First-principles data

| Compound | Method | Exfoliation energy [meV/Å²] |
|---|---|---|
| thallium monofluoride-I | rev-vdW-DF2 | 13.8 |